| Formula | Symmetry | Method | B$_0$ [GPa] |
|---|---|---|---|
| RhAu$_7$ | No. 225 | r²SCAN+rVV10 | 177 |